Simulation summary

Cs3Ag2Cl3Br2 (Fmmm), Te substituting for Cl (next to 6 Cs), 1 in 9 by vdW-DF2 (remark: doubtful: the result may have an error that comes from the set-up or the analysis) => largest atomic spin magnetic moment 0.130 Bohr magnetons
Rb2PdPtO4 (Amm2) by SevenNet-l3i5 (machine-learned potential) (remark: without LO-TO splitting) => top zone-centre optical mode 614 cm-1
Mn₂AuS₄ (Fd3̄m), silver-for-gold substitution, 1 in 4 by r2SCAN (remark: doubtful: it includes the strain energy of another functional's geometry) => substitutional energy -0.41 eV
Hf₂MnIr(110) surface (P4/mmm), 6.7 Å film by PBEsol => work function Φ 4.31 eV
La₃Cu₈Zn (P3m1), neutral missing lanthanum atom (next to 12 Cu, 1 La and 3 Zn), 36-atom cell by r2SCAN => average displacement of first-nearest-neighbor atoms away from the defect site -0.254 angstrom, largest host-atom relaxation distance 0.922 angstrom
NdFe₄Al₈ (I4/mmm), neutral missing aluminum atom (14-fold site), 26-atom cell by PBEsol => average DOS within approximately ±0.4 eV of the Fermi level 1.085 states/eV per atom, spin polarization around the Fermi energy 17.27 %, net spin magnetisation per cell 17.31 Bohr magnetons, largest atomic spin magnetic moment 2.906 Bohr magnetons
ZrAgAl(001) surface (Cmcm), 10.8 Å film by r2SCAN => work function Φ 3.89 eV
Ba₆MgPbO₂ (Fm3̄m) by r2SCAN => E_f -1.34 eV/atom
YSc₂N₃ (Pmmn) by PBEsol => arithmetic mean of the Voigt and Reuss shear moduli 146.2 GPa, VRH Young's modulus 350.8 GPa, isotropic Poisson ratio (VRH) 0.200, longitudinal sound velocity v_l (polycrystalline) 8.825 km/s, aggregate shear-wave velocity V_S 5.404 km/s, Debye characteristic temperature from elastic data 771.3 K
KAg₃ZrS₄ (P4̄3m) by MS-PBEl => conduction-band effective mass 0.34 m₀
Sc₆GeTe₅ (C2/m) by PBEsol => E_f -1.18 eV/atom
GeSbTe₃ (C2/m) by TASK => theoretical E_g 0.00 eV
ordered In₀.₂₅Ga₀.₇₅P₀.₅As₀.₅ (Pmm2) by HSE06 => theoretical maximum gap around the Fermi energy 1.456 eV, theoretical E_LUMO − E_HOMO 1.456 eV
Mg₂Ag₃In(101̄0) surface (P3̄m1), 4.1 Å film by PBEsol => theoretical E_g 0.00 eV
NbS₂F₂ (P1̄), nanosheet, 1 layer by LDA => theoretical minimum vertical band gap 1.810 eV
MgCrP₂O₇ (C2) by vdW-DF => largest atomic spin magnetic moment 3.706 Bohr magnetons
RbCaVCl₆ (P312), neutral calcium self-interstitial, 27-atom cell by PBEsol+SOC => net spin magnetisation per cell 7.999 Bohr magnetons, largest atomic spin magnetic moment 2.353 Bohr magnetons, largest magnitude of the atomic orbital moment μ_L 0.078 Bohr magnetons
L12 TiIr3 (Pm-3m), (111) surface, 4.4 Å film by PBEsol+DMFT => largest screened d-shell local moment in the paramagnetic phase 0.077 Bohr magnetons, maximum instantaneous local moment of a d shell 1.556 Bohr magnetons, quasiparticle mass enhancement 1.030
BaAgCuS₂ (Cmme) by MACE-MPA-0 (machine-learned potential) => Debye characteristic temperature from elastic data 186.0 K
ordered CsMg₀.₅Zn₀.₅TlF₄ (Amm2) by HSE06 => E_f -2.66 eV/atom
Cs₂Bi₂O₅ (P1), nitrogen-for-oxygen substitution (site 5 of 5), 5% N by PBEsol => unit-cell parameter a 5.921 angstrom, b-axis lattice constant 6.554 angstrom, c 7.020 angstrom, average distance from the dopant site to its 2 nearest neighbors 2.162 angstrom, lattice volume change on a per-atom basis 0.769 %
CaSc4Zn5 (P4/mmm) by PBEsol => average DOS within approximately ±0.2 eV of the Fermi level 0.830 states/eV per atom
ordered In₀.₈Ga₀.₂P₀.₂As₀.₈ (Cm), antimony-for-arsenic substitution (site 4 of 4), 25% Sb by r2SCAN => unit-cell parameter a 14.21 angstrom, b-axis lattice constant 4.290 angstrom, c 10.53 angstrom, average distance from the dopant site to its 4 nearest neighbors 2.753 angstrom, lattice volume change on a per-atom basis 4.600 %
La5PdCu2 (Fmmm), Zn substituting for Pd, 1 in 4 by r2SCAN (remark: doubtful: it includes the strain energy of another functional's geometry) => substitutional energy 1.06 eV
V₂MoO₆(001) surface (P4₂/mnm), 8.2 Å film by v2-sregTM => average DOS within approximately ±0.2 eV of the Fermi level 0.558 states/eV per atom
GeP (germanium phosphide) (R3m), nanosheet, 3 layers by r²SCAN+D3(BJ) (remark: doubtful) => electron affinity 4.54 eV
Y₂RuNi₃Si₄ (P4̄m2), silver-for-nickel substitution (4-fold site), 1 in 12 by r²SCAN+rVV10 => substitutional energy 1.44 eV
SrCa3Mg (Pm-3m), Li substituting for Mg, 1 in 6 by r2SCAN => substitutional energy 0.24 eV
ilmenite-type magnesium metasilicate, zirconium-for-magnesium substitution, 1 in 8 by PBEsol => substitutional energy 4.27 eV
Sc₄S (R3̄m) by PBEsol => average DOS within approximately ±0.4 eV of the Fermi level 1.333 states/eV per atom
cubic double perovskite BYNO(110) surface, 5.9 Å film by PBEsol => electron affinity 2.69 eV
NiCuAl (I4mm) by MACE-MPA-0 (machine-learned potential) => cell volume per atom 12.1 Å^3/atom